BiSb3Se2Te4 (Cm, monoclinic), I_Te defect (site 1 of 4), 1 of 12 replaced by DFT-LDA → computed E_LUMO − E_HOMO 0.000 eV